DFT results

monoclinic CsSr(N3)3 (C2/c, No. 15) was studied in r2SCAN, where its high-frequency dielectric constant ε∞ equals 2.79, its ionic dielectric constant ε_ion equals 4.29, its real part of the refractive index equals 1.67, its optical anisotropy Δn equals 0.325, its R (below Eg) equals 0.063 and its electronic dipole polarizability equals 16.3 Å³ per formula unit.

Within HSE06, perovskite SrHfS3 is found to have a high-frequency dielectric constant ε∞ of 6.06, a real part of the refractive index of 2.46, an optical anisotropy Δn of 0.195, a R (below Eg) of 0.178 and an electronic dipole polarizability of 17.1 Å³ per formula unit.